* slab model of the orthorhombic Pca21 ZrO$_{2}$ (110) surface (free-standing, 8 cation layers), c as the polar axis, uptake of 5 H$_{2}$O per surface in a 37 Å² cell: r2SCAN+rVV10 (remark: not checked against measurements) average cation Bader charge in cation layer 1 from the surface (averaged over both surfaces) 2.71 e, average cation Bader charge in cation layer 2 from the surface (averaged over both surfaces) 2.68 e, average cation Bader charge in cation layer 3 from the surface (averaged over both surfaces) 2.68 e, average cation Bader charge in cation layer 4 from the surface (averaged over both surfaces) 2.68 e
* slab model of the antipolar orthorhombic Pbca HfO$_{2}$ (100) surface (free-standing, 6 cation layers), indexing cell 10.0 Å × 5.2 Å × 5.0 Å, HCl uptake of 2 per 26 Å² per side: r2SCAN+rVV10 (remark: not checked against measurements) average cation Bader charge in cation layer 1 from the surface (averaged over both surfaces) 2.62 e, average cation Bader charge in cation layer 2 from the surface (averaged over both surfaces) 2.66 e, average cation Bader charge in cation layer 3 from the surface (averaged over both surfaces) 2.66 e
* ($\bar{2}$01)-oriented freestanding β-Ga$_{2}$O$_{3}$ (C2/m) film 10 cation layers thick, bare slab, Miller indices for a 12.2 × 3.0 × 5.8 Å cell: r2SCAN+rVV10 (remark: not checked against measurements) average cation Bader charge in cation layer 1 from the surface (averaged over both surfaces) 1.93 e, average cation Bader charge in cation layer 2 from the surface (averaged over both surfaces) 1.93 e, average cation Bader charge in cation layer 3 from the surface (averaged over both surfaces) 1.95 e, average cation Bader charge in cation layer 4 from the surface (averaged over both surfaces) 1.95 e, average cation Bader charge in cation layer 5 from the surface (averaged over both surfaces) 1.96 e
* free-standing (100) slab of monoclinic (P21/c) Hf$_{0.5}$Zr$_{0.5}$O$_{2}$ with 6 cation layers, Hf and Zr planes interleaved one by one, +3% applied biaxial strain, both faces bare: r2SCAN+rVV10 (remark: not checked against measurements) average cation Bader charge in cation layer 1 from the surface (averaged over both surfaces) 2.57 e, average cation Bader charge in cation layer 2 from the surface (averaged over both surfaces) 2.65 e, average cation Bader charge in cation layer 3 from the surface (averaged over both surfaces) 2.66 e
* a free-standing (0001) film of 6 cation layers cut from wurtzite (P63mc) GaN, 2×2 cell, with 3 × (F⁻ added on the positive face and H⁺ added on the negative face) per 35 Å² cell: r2SCAN+rVV10 (remark: not checked against measurements) layer-averaged cation Bader charge (cation layer 1, numbered from the positive face of the polarisation) 1.76 e, layer-averaged cation Bader charge (cation layer 2, numbered from the positive face of the polarisation) 1.62 e, layer-averaged cation Bader charge (cation layer 3, numbered from the positive face of the polarisation) 1.62 e, layer-averaged cation Bader charge (cation layer 4, numbered from the positive face of the polarisation) 1.62 e, layer-averaged cation Bader charge (cation layer 5, numbered from the positive face of the polarisation) 1.62 e, layer-averaged cation Bader charge (cation layer 6, numbered from the positive face of the polarisation) 1.63 e
* a free-standing (001) film of 6 cation layers cut from θ (C2/m) Al2O3, indexed on a 11.8 × 2.9 × 5.6 Å cell, 2×1 cell, with 1 × (3 O replaced by 2 N) on each face per 34 Å² cell: r2SCAN+rVV10 (remark: not checked against measurements) average cation Bader charge in cation layer 1 from the surface (averaged over both surfaces) 2.46 e, average cation Bader charge in cation layer 2 from the surface (averaged over both surfaces) 2.49 e, average cation Bader charge in cation layer 3 from the surface (averaged over both surfaces) 2.50 e
* a free-standing (100) film of 6 cation layers cut from rutile (P42/mnm) TiO2, 2×2 cell, with 2 × (O added as a peroxide) on each face per 54 Å² cell: r2SCAN+rVV10 (remark: not checked against measurements) average cation Bader charge in cation layer 1 from the surface (averaged over both surfaces) 2.28 e, average cation Bader charge in cation layer 2 from the surface (averaged over both surfaces) 2.36 e, average cation Bader charge in cation layer 3 from the surface (averaged over both surfaces) 2.36 e
* c-CeO$_{2}$(111) (fluorite, Fm-3m, free-standing slab, 4 cation layers), bare surfaces: r2SCAN+rVV10 (remark: not checked against measurements) average cation Bader charge in cation layer 1 from the surface (averaged over both surfaces) 2.37 e, average cation Bader charge in cation layer 2 from the surface (averaged over both surfaces) 2.39 e